Calculated properties

- Au5 In3 [Cmcm, No. 63], indium-site lead (7-fold site), 1 in 12: GGA-PBEsol near-Fermi-level density of states (DOS, window half-width ≈ 0.4 eV) 0.325 states/eV per atom
- ordered In₀.₅Ga₀.₅P [Cm, No. 8]: GGA-PBEsol calculated widest gap in the density of states around EF 0.991 eV, calculated energy gap between occupied and unoccupied states 0.991 eV [lab value: In0.5Ga0.5P (phase not stated): band gap = 1.83 eV (p-type layer in tandem cell)]
- ordered TaNiGe₀.₅Si₀.₅ [Pmc2₁, No. 26], silicon-site arsenic, 1 in 4: HSE06 near-Fermi-level density of states (DOS, window half-width ≈ 0.4 eV) 0.362 states/eV per atom
- ordered InAs₀.₂Sb₀.₈ [I-4, No. 82]: HISS+SOC calculated band gap Eg 0.30 eV